Calculated properties

According to RPBE//rev-vdW-DF2, SiH4 adsorbed on the Mo(321) surface precovered with 3.0 × 10^14 (CH3)3CN/cm² (periodic surface cell of 1.67 square nanometres) (remark: the same calculation in rev-vdW-DF2 missed its lab check on clean surfaces; the layer rearranges into a higher form than its reference, and a lower one may exist; an adsorbed state may be short-lived; it may split as it lands; the layer has a lower arrangement that the search missed; the search may have missed a lower arrangement of the layer) has an adsorption energy E_ads (negative = bound) of -0.20 eV.